Simulation summary

When 4H-SiC (+0.8% [11-20] uniaxial strain) is calculated with HSE06+BSE, the refractive index at 589 nm with excitons is 2.707. Experiment gives unstrained SiC (4H, P63mc) a refractive index of 2.6. When BaSr3Ti4O12 (P4/mmm, No. 123) is calculated with G0W0+BSE, the refractive index at 589 nm with excitons is 2.496. When Y2O2Se (P-3m1) is calculated with HSE06+BSE, the refractive index at 589 nm with excitons is 2.401. We ran HSE06+BSE on wurtzite BN and found that its refractive index at 589 nm with excitons is 2.082. Experiment gives BN (cubic, F-43m) a refractive index of 2.12. When Na2BrCl (P4/nmm, No. 129) (4:4 superlattice) is calculated with HSE06+BSE, the refractive index at 589 nm with excitons is 1.851. We ran HSE06+BSE on BaZrO3 (I4/mcm, No. 140) (+3% biaxial strain in (001), no Poisson relaxation) and found that its refractive index at 589 nm with excitons is 2.244. When C (Fd-3m, No. 227) (-1.5% [110] uniaxial strain) is calculated with HSE06+BSE, the refractive index at 589 nm with excitons is 2.511. As measured, unstrained C (diamond, Fd-3m) has a refractive index of 2.4 (optical). We ran HSE06+BSE on Cs2Li4Br5Cl (I-42m) (at 1 GPa) and found that its refractive index at 589 nm with excitons is 1.855. We ran G0W0+BSE on SrAl2S4 (I422, No. 97) (same cell size and shape as BaAl2S4) and found that its refractive index at 589 nm with excitons is 2.154. When LiAlS2 (I-42d, No. 122) is calculated with G0W0+BSE, the refractive index at 589 nm with excitons is 2.115. We ran HSE06+BSE on Ba2LuPO6 (Fm-3m, No. 225) (same cell size and shape as Ba2LuSbO6) and found that its refractive index at 589 nm with excitons is 2.099. When CuCNTe (R3m, No. 160) is calculated with G0W0+BSE, the refractive index at 589 nm with excitons is 2.436. We ran HSE06+BSE on YAl3O6 (R-3, No. 148) and found that its refractive index at 589 nm with excitons is 1.901. We ran G0W0+BSE on Mg2ZnO3 (Immm, No. 71) and found that its refractive index at 589 nm with excitons is 1.879. When GaB3N4 (P-43m, No. 215) is calculated with HSE06+BSE, the refractive index at 589 nm with excitons is 2.248. We ran HSE06+BSE on B3 AlP (+2% [110] uniaxial strain) and found that its refractive index at 589 nm with excitons is 3.112. As measured, unstrained AlP (zincblende, F-43m) has a refractive index of 3 (at 500 nm).